Ni2Al3 (P-3m1, #164), zirconium diffusing by the vacancy mechanism, Al sublattice, paired with V_Al, rich limits at the elemental references or the onset of spontaneous vacancy formation, other compounds not considered
functional: PBEsol on r2SCAN geometries
remark: the same calculation in r2SCAN missed its lab check; an upper bound; diffusion in real samples may be far faster
activation energy for diffusion including vacancy formation in the nickel-rich limit: 2.52 eV
activation energy for diffusion including vacancy formation in the aluminum-rich limit: 3.56 eV

monoclinic (P21/c) Hf0.75Zr0.25O2 with Ge on 6.25% of the cation sites, stress-free, one quasi-random Hf23Zr7Ge2O64 cell
functional: HSE06 on r2SCAN+rVV10 geometries
remark: not checked against measurements
energy referenced to the polar Pca21 structure: -62.0 meV per formula unit

P substituting for one Ti atom 2.2 Å below the (100) surface of TiN
functional: BEEF-vdW on rescaled rev-vdW-DF2 geometries
remark: the same calculation in rev-vdW-DF2 missed its lab check on pure metals
substitution energy E_sub with PH3 gas minus 3/2 H2 as the P reservoir and solid Ti as the Ti reservoir: 5.60 eV
ΔE_seg (this site minus the equivalent site at 4.2 Å depth): -0.01 eV

adsorbate-free Rh (111) facet, surface Rh atom (bonded to 9 Rh, and to N of the adsorbate; 0.1 Å above the adsorbate-free surface's top heavy atom) beside the adsorbed product of the step NH3 → NH2* + H* (NH3 dissociates at a bond to H), surface coverage 1.01 nm⁻²
functional: RPBE ΔSCF on r2SCAN+rVV10 geometries
remark: the product may have lower forms
Rh 3d5/2 core-level binding energy (CLBE, Fermi-level reference, aligned to one measured peak): 307.20 eV
binding energy offset of the rhodium 3d5/2 photoemission peak from the substrate's own peak: -0.02 eV

amorphous SiO2 with 4.1 OH per nm², Ta atom (in C6H18N3Ta; bonded to 3 N, and to 2 O of the surface) of the adsorbed product of the step O-H* + O-Ta(NMe2)4* → (O)2Ta(NMe2)3* + HNMe2 (earlier: Ta(NMe2)5 binds at O-H and loses NMe2 as HNMe2), coverage 0.69 per nm²
functional: r2SCAN+rVV10
remark: one small patch, and a learned potential made the glass; the surface is metastable, as it has a lower form; the product may have lower forms
shortest Ta–N bond length: 1.93 angstrom
distance from Ta to its farthest bonded N neighbor: 1.99 angstrom
minimum Ta–O bond distance to the substrate: 1.96 angstrom
largest Ta(adsorbate)–O(surface) bond distance: 2.10 angstrom
z coordinate relative to the highest non-hydrogen atom of the slab without adsorbate: 0.2 angstrom

inward migration of S at the C54-TiSi2(111) surface with Si termination, axes a < b < c, 1.5 S atoms/nm², from its most stable site up to 2.15 Å deep to that 2.15 to 4.3 Å deep
functional: rev-vdW-DF2
remark: not checked against measurements; the clean surface is partly reconstructed; a host atom moved far off its site; metastable, as a structure with a displaced host atom lies lower; the saddle leads to a state with a displaced host atom; not the effective barrier, as the route passes a lower minimum that would trap the atom
transition-state energy relative to the initial state, excluding zero-point energy: 2.24 eV

4H-silicon carbide, platinum substituting for silicon, 4H polytype, charge 0, spin 1, on the hexagonal site of Si, about Cs symmetry, nucleus: C with 4 Si at 1.88 to 1.89 Å, 4.76 Å from the atom with the most spin
functional: DD-PBE0 on HSE06 geometries
remark: the ground state is unsure
isotropic ¹³C hyperfine coupling constant: 7.96 MHz
¹³C anisotropic hyperfine parameter b (A∥ = a + 2b): 1.30 MHz
net unpaired spin inside the atomic Voronoi polyhedron: 0.025 electrons

unsupported 2-cation-layer (010) slab cleaved from ferroelectric o-HfO2 (Pca21), polar along c, each face carrying 2 H2O per 26 Å² surface cell
functional: r2SCAN on r2SCAN+rVV10 geometries
remark: the same calculation in r2SCAN+rVV10 missed its lab check
γ_surf (mean of both faces, relative to the crystal and free H2O at 0 K): -0.17 J/m²

(100) surface of Si0.5Ge0.5 with each dimer capped by OH at silicon and H at germanium, the groups alternating sides along the row, C atom (in C2H5; bonded to 2 H and C, and to Si of the surface) of reacted ZnEt2 (split into C2H5Zn (on Ge and O) and C2H5 (on Si)), surface coverage 0.82 nm⁻²
functional: PBEsol ΔSCF on r2SCAN+rVV10 geometries
remark: not checked against measurements; one random arrangement of the alloy; other products may be lower
C 1s binding energy shift referenced to C bonded to 2 H, C and Zn in gaseous diethylzinc: -1.16 eV

monoclinic zirconium dioxide (P21/c, #14), chromium substituting for zirconium, charge +1, spin 1/2, about C1 symmetry, nucleus: Cr with 6 O at 1.62 to 2.28 Å, part of the defect and with the most spin
functional: DFT-HSE06
remark: transition-metal guests' couplings missed their lab check; the orbital term is left out, and may be large
⁵³Cr principal hyperfine coupling constant (smallest in magnitude): 1.91 MHz
⁵³Cr principal hyperfine coupling constant (intermediate in magnitude): -3.07 MHz
largest-magnitude principal value of the ⁵³Cr hyperfine tensor: 81.9 MHz
core-polarization contribution to the ⁵³Cr isotropic hyperfine constant: 67.0 MHz

rutile TiO2 (P42/mnm), W on Ti's site, charge 0, spin 1, about Cs symmetry, nucleus: W with 6 O at 1.87 to 1.99 Å, part of the defect, 3.61 Å from the atom with the most spin
functional: DD-PBE0 on HSE06 geometries
remark: transition-metal guests' couplings missed their lab check; the orbital term is left out, and may be large; the isotropic part lacks core polarization
b(¹⁸³W) (hyperfine tensor with A∥ = a + 2b): -13.0 MHz

a shorted capacitor of polar (Pca21) Hf0.5Zr0.5O2 (001) between C-ended TaC(111) electrodes, 8 cation planes thick, ordered alloy, rock-salt TaC strained to fit the film, single domain, polarization counted from cubic fluorite
functional: PBEsol with a finer k-mesh on r2SCAN+rVV10 geometries
remark: the same calculation in r2SCAN+rVV10 missed its lab check; an electrode reconstructed; an interface reacted; includes any change in the interface's bonding
electron barrier change ΔΦn upon polarization switching (away from the electrode minus toward it): -0.55 eV